Calculated properties

According to r2SCAN on HSE06 geometries, the Fe_Ga–Be_Ga center in β-Ga₂O₃ (charge -1, spin 5/2, on the Ga site with 4 O at a mean 1.84 Å and the Ga site with 6 O at a mean 2.00 Å, about C1 symmetry, nucleus: O with 1 Be at 1.69 Å, 1 Fe at 1.91 Å and 1 Ga at 1.93 Å, 1.91 Å from the atom with the most spin) (remark: in a test radical the isotropic part was over 25% off the all-electron value) has an isotropic ¹⁷O hyperfine constant A_iso of -15.3 MHz and a ¹⁷O dipolar hyperfine coupling T (A∥ = a_iso + 2T) of -2.48 MHz.